Computed values

Q: What does PBEsol give for tetragonal ordered CsCl0.75Br0.25 (I4/mmm, tetragonal) (remark: without LO-TO splitting)?
A: The highest Γ-point phonon frequency is 119 cm⁻¹.

Task: estimate the r2SCAN result for Ga5As4Sb (I-4m2).
Answer: hole eff. mass (directional harmonic avg.) 0.097 mₑ

Task: estimate the N12 result for tetragonal AgCu2Pd3Ta2 (I4/mmm, tetragonal).
Answer: density of states within about 0.4 eV of the Fermi energy 0.539 states/eV per atom

Q: What does r2SCAN give for Pb substituting for Sn (site 3 of 4) in Sn4Ge11Si (P3m1) (1 in 12)?
A: The density of states within about 0.4 eV of the Fermi energy is 0.131 states/eV per atom.

Task: estimate the r2SCAN result for Pd substituting for Ta in wolframite-type GaTaO4 (P2/c) (1 in 4).
Answer: lattice parameter a 4.551 Å, b-axis lattice constant 5.558 Å, unit cell dimension c 4.995 Å, avg. dopant–NN distance (6 neighbors) 1.989 Å and ΔV_atom/V_atom -0.661 %

Q: What does HSE12s give for monoclinic B2NiRh3 (C2/m, monoclinic)?
A: The density of states within about 0.4 eV of the Fermi energy is 0.412 states/eV per atom.

Q: What does r2SCAN give for Zn substituting for Mn in MnGaGe (P4/nmm) (1 in 8)?
A: The density of states within about 0.4 eV of the Fermi energy is 0.393 states/eV per atom, the spin polarization near EF is -20.57 %, the net magnetic moment of the simulation cell (spin only) is 21.82 μ_B and the largest atomic spin magnetic moment is 3.405 μ_B.

Task: estimate the HSE06 result for the (0 1 0) face of monoclinic AgCaLaTe3 (P21/m, monoclinic) (6.5-Å-thick slab).
Answer: valence band maximum below the vacuum level 4.9 eV